InGaZnO₄ (amorphous), Ga atom (bonded to 5 O; to 4 O without the defect; 3.34 Å from the defect) at an O vacancy holding one H (charge +1; as H on metal; the missing O was bonded to 1 In, 1 Ga and 2 Zn; nearest metals Ga at 1.9 Å, In at 2.3 Å, Zn at 2.6 Å, Zn at 3.1 Å and In at 3.6 Å) by r²SCAN (remark: such values missed their lab check; a learned potential made the glass; includes a lasting rearrangement of the glass) => C_Q(⁷¹Ga) 8.0 MHz, asymmetry η_Q of the quadrupole coupling tensor 0.76